Compound; Case; Theory; Remark; Electron barrier change due to interface doping, ΦBn(doped) − ΦBn(clean) [eV]
Y substituting for Ti at the C54-TiSi₂(010)/Si(001) interface; impurity sheet density 0.67×10¹⁴ cm⁻²; r²SCAN; "an idealized interface; this method failed its lab check"; -0.03